Simulation summary

According to GGA-PBEsol, MgCa2NAs (P4/mmm) (remark: without LO-TO splitting) has a highest-frequency Γ mode without LO–TO splitting of 552 1/cm.

According to LDA, Ga2GeTe (I-42d) has a hole eff. mass (directional harmonic avg.) of 0.054 m_0.

At the GGA-PBEsol level, AgBS2 (Cc) (at 4 GPa) (remark: without LO-TO splitting) shows a highest-frequency Γ mode without LO–TO splitting of 941 1/cm.

At the MACE-MPA-0 (machine-learned potential) level, AgCd2GaSe2S2 (Fmm2) shows an incompressibility of 47 GPa.

According to GGA-PBEsol, Y6Zn4InGa intermetallic (C2/m) has a lowest optical phonon frequency at Γ (imaginary shown as negative) of 68.67 1/cm.

At the GGA-PBEsol level, Ga2In2SbAs3 (P3m1) shows an incompressibility of 57 GPa.

At the MACE-MPA-0 (machine-learned potential) level, YAuGa intermetallic (P6_3mc) (on the lattice of YAuSi) shows a lowest optical phonon frequency at Γ (imaginary shown as negative) of 62.33 1/cm.

At the GGA-PBEsol level, In4N2PAs (Pmm2) shows an average volume per atom of 21 Å3/atom.

At the GGA-PBEsol level, Ba2SrCaS4 (P2/m) (+0.75% uniaxial strain along [100]) shows an average volume per atom of 28 Å3/atom.

According to PET-OMat-S (machine-learned potential), K2SrIn intermetallic (P4/mmm) has a Voigt–Reuss–Hill shear modulus of 4.09 GPa, an aggregate Young's modulus Y (VRH) of 10.48 GPa, a second-order elastic constant C11 of 14.21 GPa, a second-order elastic constant C12 of 3.14 GPa, a second-order elastic constant C13 of 6.59 GPa and a second-order elastic constant C33 of 10.34 GPa.

At the HSE level, Nb2Ni intermetallic (P6_3/mmc) shows an incompressibility of 195 GPa.

At the vdW-DF2 level, Ca2In2S5 (P-3m1) shows a lowest optical phonon frequency at Γ (imaginary shown as negative) of 30.39 1/cm.

At the r²SCAN level, magnesium zinc sulfide (MgZn3S4) (P-4m2) shows a theoretical density of 3.563 g/cm³, an average nearest-neighbor distance ⟨d_NN⟩ of 2.353 Å, a unit-cell parameter a of 3.854 Å, a cell length c of 10.94 Å and an average Zn-site bond length (4 nearest neighbors) of 2.342 Å.

At the HSE level, Hg2LiBSe4 (I-4) (-1.5% biaxial strain in the (001) plane) shows a calculated minimum direct band gap of 1.721 eV, a strain energy E_s of 2.463 meV atom⁻¹ and a mean in-plane stress σ_∥ (positive = tensile) of -1.168 GPa.

At the PET-OMAD-S (machine-learned potential) level, SrMgCu2Ag2 intermetallic (P-3m1) shows a ΔH_f of -0.1 eV atom⁻¹.

According to HSE, BaMgZn2 intermetallic (Fm-3m) (remark: doubtful: it includes the strain energy of another functional's geometry) has a ΔH_f of -0.1 eV atom⁻¹.